We ran HSE06 on interstitial C near the interface of SiO$_2$ with the polar 4H-SiC faces, (0001) and (000-1) (Δz = 0.5 Å into 4H-SiC from interface 1 (SiO$_2$ on the (0001) Si face), bonded to 2 C + 1 Si when q = +2 and to 1 C + 3 Si when q = -2) (remark: one site in one model; this method missed its lab check) and found that its isotropic C$\bar{1}$3 HFC of the atom with the most spin, q = 0 is 35.0 MHz.